DFT results

Li3AlH6 (R-3), +2% uniaxial strain along [0001]; DFT (PBEsol); reciprocal of the direction-averaged inverse hole effective mass 0.985 m₀; elastic strain energy 0.436 meV/atom; uniaxial stress (+ tensile, − compressive) 1.056 GPa
B1 AgCl; DFT (LDA); reciprocal of the direction-averaged inverse hole effective mass 0.623 m₀